Simulation summary

* amorphous form of Ga2O3, O atom (bonded to 3 Ga; 3.19 Å from the defect) at interstitial H (charge -1; as a hydroxyl; nearest metals Ga at 2.4 Å, Ga at 2.4 Å, Ga at 2.9 Å, Ga at 3.3 Å and Ga at 3.4 Å): LAK on r2SCAN geometries (remark: such values missed their lab check; a learned potential made the glass; metals trap two of the electrons; includes a lasting rearrangement of the glass) C_Q (e²qQ/h) of ¹⁷O 4.02 MHz